DFT results

substitutional N at the O site in low-density amorphous InGaZnO₄ (ρ = 5.24 g/cm³), in place of an O atom that had two Ga neighbors at 1.86 and 1.88 Å and one Zn neighbor at 2.04 Å by DFT (r2SCAN) (remark: a learned potential made the glass; not checked against measurements, and a related check on crystals missed; a single hole may be bound too weakly; one site in one model) → effective electron–electron correlation energy U 0.85 eV